DFT results

[PET-OMat-S (machine-learned potential)] SnP in P63/mmc, started as NiAs type: energy relative to the I4mm structure = 88.24 meV/atom
[PBEsol] tetragonal Pb2ZrTiO6 in P4mm: energy relative to the I4mm structure = -7.16 meV/atom